crystal; space group; case; theory; result; experiment
AlRbS₂; C2, #5; Zn dopant on an Al site (site 1 of 2), doped with 25% zinc; hybrid DFT (HSE06); "calculated largest gap near EF 3.925 eV; calculated HOMO-LUMO gap 0.000 eV; total spin moment per cell 1 μ_B; max. atomic spin moment ms 0.151 μ_B"; -
bridgmanite (magnesium metasilicate); -; -; DD-RSH-CAM; "calculated largest gap near EF 10.26 eV; calculated HOMO-LUMO gap 10.26 eV"; MgSiO3 (enstatite, Pbca): band gap = 8.8 eV (300 K, normal-incidence specular reflectance)